Calculated properties

We ran PBEsol on r2SCAN geometries on amorphous Ta50Si20N30 with one added Sb atom (relaxed from the largest voids, mean over sites) (remark: the same calculation in r2SCAN missed its lab check; a learned potential made the glass; an estimate, as the glass settled further at some sites; other atoms move most in some hops; single hops understate the barrier to diffusion) and found that its solution energy at the easiest hop's saddle against bulk Sb is 3.42 eV.